First-principles data

According to Boltzmann equation in PET-MAD, on a structure that the potential relaxed and DFT didn't, RbNa2AgSc2Te5 in Cmcm (temperature: 300) has a κ_C/(κ_P + κ_C) at 300 K (phonon BTE, ML potential) of 19.46 %, a 4-phonon scattering normalised by total scattering for heat-transporting modes at 300 K (phonon Boltzmann equation, MLFF) of 13.0 %, a Λ_50 at 300 K (phonon BTE, MLIP) of 10.6 nm, a MLIP lattice thermal conductivity in the a direction at 300 K from the phonon BTE of 1.07 W/(m K), a MLIP-BTE κ_l ∥ b at 300 K of 0.53 W/(m K) and a c-axis phonon thermal conductivity κ_ph at T = 300 K (Boltzmann transport equation, MLFF) of 0.75 W/(m K).
At the Boltzmann equation in PET-MAD, on a structure that the potential relaxed and DFT didn't level, Al5BiAs4 in I-4m2 (temperature: 300) shows a κ_C/(κ_P + κ_C) at 300 K (phonon BTE, ML potential) of 0.27 %, a 4-phonon scattering normalised by total scattering for heat-transporting modes at 300 K (phonon Boltzmann equation, MLFF) of 12.9 %, a Λ_50 at 300 K (phonon BTE, MLIP) of 150.7 nm, a MLIP lattice thermal conductivity in the a direction at 300 K from the phonon BTE of 31.49 W/(m K), a MLIP-BTE κ_l ∥ b at 300 K of 31.49 W/(m K) and a c-axis phonon thermal conductivity κ_ph at T = 300 K (Boltzmann transport equation, MLFF) of 15.20 W/(m K).
At the Boltzmann equation in PET-MAD, on a structure that the potential relaxed and DFT didn't level, BeGaB in F-43m (temperature: 300) shows a κ_C/(κ_P + κ_C) at 300 K (phonon BTE, ML potential) of 1.05 %, a 4-phonon scattering normalised by total scattering for heat-transporting modes at 300 K (phonon Boltzmann equation, MLFF) of 9.7 %, a Λ_50 at 300 K (phonon BTE, MLIP) of 47.6 nm, a MLIP lattice thermal conductivity in the a direction at 300 K from the phonon BTE of 19.51 W/(m K), a MLIP-BTE κ_l ∥ b at 300 K of 19.51 W/(m K) and a c-axis phonon thermal conductivity κ_ph at T = 300 K (Boltzmann transport equation, MLFF) of 19.51 W/(m K).
At the Boltzmann equation in PET-MAD, on a structure that the potential relaxed and DFT didn't level, α-Ga4GeO8 (temperature: 300) shows a κ_C/(κ_P + κ_C) at 300 K (phonon BTE, ML potential) of 2.52 %, a 4-phonon scattering normalised by total scattering for heat-transporting modes at 300 K (phonon Boltzmann equation, MLFF) of 4.7 %, a Λ_50 at 300 K (phonon BTE, MLIP) of 50.0 nm, a MLIP lattice thermal conductivity in the a direction at 300 K from the phonon BTE of 9.03 W/(m K), a MLIP-BTE κ_l ∥ b at 300 K of 22.33 W/(m K) and a c-axis phonon thermal conductivity κ_ph at T = 300 K (Boltzmann transport equation, MLFF) of 12.83 W/(m K).
At the Boltzmann equation in PET-MAD, on a structure that the potential relaxed and DFT didn't level, YS2 in P21/c (temperature: 300) shows a κ_C/(κ_P + κ_C) at 300 K (phonon BTE, ML potential) of 7.24 %, a 4-phonon scattering normalised by total scattering for heat-transporting modes at 300 K (phonon Boltzmann equation, MLFF) of 6.7 %, a Λ_50 at 300 K (phonon BTE, MLIP) of 11.4 nm, a MLIP lattice thermal conductivity in the a direction at 300 K from the phonon BTE of 2.62 W/(m K), a MLIP-BTE κ_l ∥ b at 300 K of 3.29 W/(m K) and a c-axis phonon thermal conductivity κ_ph at T = 300 K (Boltzmann transport equation, MLFF) of 2.73 W/(m K).
According to Boltzmann equation in PET-MAD, on a structure that the potential relaxed and DFT didn't, ZnInAl2As3Se in Pmm2 (temperature: 300) has a κ_C/(κ_P + κ_C) at 300 K (phonon BTE, ML potential) of 0.37 %, a 4-phonon scattering normalised by total scattering for heat-transporting modes at 300 K (phonon Boltzmann equation, MLFF) of 8.5 %, a Λ_50 at 300 K (phonon BTE, MLIP) of 173.0 nm, a MLIP lattice thermal conductivity in the a direction at 300 K from the phonon BTE of 17.70 W/(m K), a MLIP-BTE κ_l ∥ b at 300 K of 13.54 W/(m K) and a c-axis phonon thermal conductivity κ_ph at T = 300 K (Boltzmann transport equation, MLFF) of 12.03 W/(m K).
According to Boltzmann equation in PET-OMat, on a structure that the potential relaxed and DFT didn't, Pb3BiNiNb3O13 in Pc (temperature: 300) has a κ_C/(κ_P + κ_C) at 300 K (phonon BTE, ML potential) of 58.16 %, a 4-phonon scattering normalised by total scattering for heat-transporting modes at 300 K (phonon Boltzmann equation, MLFF) of 12.4 %, a Λ_50 at 300 K (phonon BTE, MLIP) of 4.2 nm, a MLIP lattice thermal conductivity in the a direction at 300 K from the phonon BTE of 0.96 W/(m K), a MLIP-BTE κ_l ∥ b at 300 K of 1.10 W/(m K) and a c-axis phonon thermal conductivity κ_ph at T = 300 K (Boltzmann transport equation, MLFF) of 0.90 W/(m K).
According to Boltzmann equation in PET-MAD, on a structure that the potential relaxed and DFT didn't, MgGeN2 in I-42d (temperature: 300) has a κ_C/(κ_P + κ_C) at 300 K (phonon BTE, ML potential) of 0.59 %, a 4-phonon scattering normalised by total scattering for heat-transporting modes at 300 K (phonon Boltzmann equation, MLFF) of 1.5 %, a Λ_50 at 300 K (phonon BTE, MLIP) of 160.9 nm, a MLIP lattice thermal conductivity in the a direction at 300 K from the phonon BTE of 61.45 W/(m K), a MLIP-BTE κ_l ∥ b at 300 K of 61.45 W/(m K) and a c-axis phonon thermal conductivity κ_ph at T = 300 K (Boltzmann transport equation, MLFF) of 64.44 W/(m K).